First-principles data

formula, system, method, remark, d_min(O–Al) [Å], longest O–Al bond [Å]
non-crystalline Al₂O₃ carrying 7.2 OH per nm² of surface, "surface O atom (bonded to 2 Al; 2.7 Å below the adsorbate-free surface's top heavy atom) beside reacted OH (turned into H2O (with H from the slab, on Al)), surface coverage 0.90 nm⁻²", r2SCAN+rVV10, "one small patch, and a learned potential made the glass; the surface is metastable, as it has a lower form; other products may be lower", 1.86, 1.89